Task: estimate the DD-RSH-CAM result for F in an interstitial position in m-ZrO2 (remark: a lower state may be missing; the guest may have taken a host atom's site; a further charge may be stable; this method missed its lab check).
Answer: highest stable defect charge state 3 e